Calculations on an O atom (bonded to 1 In and 2 Ga at 1.86 to 2.32 Å) in amorphous In-Ga oxide (In:Ga = 1:2) (defect-free, quenched sample 6) with r2SCAN (remark: such values missed their lab check; a learned potential made the glass) yield a quadrupole coupling C_Q of ¹⁷O of -4.66 MHz and a field-gradient asymmetry η of 0.43.
Calculations on a C atom (bonded to 2 H and 2 C) of intact adsorbed CpH on Ru(0001), with a quarter layer of O in hcp hollows (2×2) (coverage 0.99 per nm²) with r²SCAN+rVV10 (remark: a bond of the surface opens) yield a shortest bond length C-H of 1.09 Å, a longest bond length C-H of 1.10 Å, a shortest bond length C-C of 1.53 Å, a longest bond length C-C of 1.55 Å and a height above the adsorbate-free surface's top heavy atom of 1.7 Å.
With r²SCAN + Landauer transport, we obtain for the Σ17 (223) twin boundary in B20 CoSi (remark: this method missed its lab check on pure metals' clean boundaries; a lower structure may exist; sensitive to the cell, as the crystal has few channels; may not be converged) a specific resistance of one spin channel alone (spin up) of 81.7 fΩ m² and a specific resistance of one spin channel alone (spin down) of 118 fΩ m².
Calculations on the band of the antisymmetric Mo-N stretch of NH bonded to three Mo (the higher in wavenumber of 2 such; one mode per cell) at the reacting site after the step NH2* → NH* + H* (earlier: NH2 is adsorbed alone) on bare Mo(110) (1.1 nm² cell) with PBEsol (remark: the product may have lower forms) yield a mean length of the stretching bonds of 2.086 Å.